Calculated properties

Within r2SCAN+rVV10, Sr2Al2SiO7 (space group P-421m) is found to have a net magnetic moment of 0.00 μB/atom.
Within r2SCAN+rVV10, the sodium gadolinium iodide Na3GdI6 (space group C2) (remark: the magnetic order is undecided) is found to have a net magnetic moment of 0.70 μB/atom.
Within r2SCAN+rVV10, the lithium magnesium lead antimonide Li3Mg5PbSb3 (space group R3m) is found to have a net magnetic moment of 0.00 μB/atom.
intermetallic Nd5Ir3 (space group I4/mcm) was studied in DFT-r2SCAN (remark: 4f moments left out), where its net magnetic moment equals 0.00 μB/atom.
the calcium manganese fluoride CaMn2F6 (space group I4/mmm) was studied in r2SCAN+U, where its net magnetic moment equals 0.00 μB/atom.
the lithium iron niobium oxide Li24FeNb7O28 (space group P1) was studied in DFT-r2SCAN (remark: the magnetic order is undecided), where its net magnetic moment equals 0.00 μB/atom.
Within DFT-r2SCAN, La7MgInAl7O24 (space group P1) (remark: the magnetic order is undecided) is found to have a net magnetic moment of 0.02 μB/atom.
Within DFT-r2SCAN, the tantalum carbide Ta3C2 (space group Immm) is found to have a net magnetic moment of 0.00 μB/atom.